Calculated properties

Within r²SCAN, Sr2Pt5B4 (space group No. 12) is found to have a number of 5d electrons per platinum atom in filled states of 8.9, a barycentre of the filled part of the Pt 5d band referenced to the Fermi energy of -3.68 eV, a number of 2p electrons per boron atom in filled states of 2.7 and a barycentre of the filled part of the B 2p band referenced to the Fermi energy of -4.79 eV.
Within r²SCAN, DyRh2Ge2 (space group No. 139) is found to have a number of 4p electrons per germanium atom in filled states of 2.8 and a barycentre of the filled part of the Ge 4p band referenced to the Fermi energy of -4.03 eV.
SrNp2S5 (space group No. 14) was studied in r²SCAN, where its number of 6d electrons per neptunium atom in filled states equals 2.3, its number of 5f electrons per neptunium atom in filled states equals 3.9, its DOS-weighted average of E − E_VBM over occupied Np 5f states equals -0.96 eV, its number of 3p electrons per sulfur atom in filled states equals 4.6 and its DOS-weighted average of E − E_VBM over occupied S 3p states equals -2.31 eV.
VP3O9 (space group No. 19) was studied in r²SCAN+U, where its number of 3d electrons per vanadium atom in filled states equals 3.0, its DOS-weighted average of E − E_VBM over occupied V 3d states equals -2.19 eV, its number of 3p electrons per phosphorus atom in filled states equals 1.0, its DOS-weighted average of E − E_VBM over occupied P 3p states equals -7.10 eV, its number of 2p electrons per oxygen atom in filled states equals 4.9 and its DOS-weighted average of E − E_VBM over occupied O 2p states equals -4.62 eV.